DFT results

GaAlAsSb (Pmc21); TPSS; theoretical minimum direct energy gap 0.309 eV
ordered Sn0.2Ge0.8S0.4Te0.6 (Cm); DFT (PBEsol); direction-averaged hole mass mh (harmonic mean) 0.095 m_e
Zn2CdHgS4 (P-42m); HSE06 hybrid DFT; theoretical band gap Eg 1.98 eV
CsBrF2 (Pnnm); DFT (PBEsol); direction-averaged hole mass mh (harmonic mean) 2.866 m_e; isotropic shear modulus μ (Hill approximation) 3.61 GPa; E_VRH 9.81 GPa; maximum zone-centre vibrational frequency of the computational cell 450.3 1/cm; Poisson's ratio (Voigt–Reuss–Hill average) 0.360; longitudinal wave velocity of the polycrystalline aggregate 2.080 km/s